Cu<sub>2</sub>SrSi<sub>2</sub> (I4/mmm, tetragonal); DFT-PBEsol; formation energy -0.41 eV atom⁻¹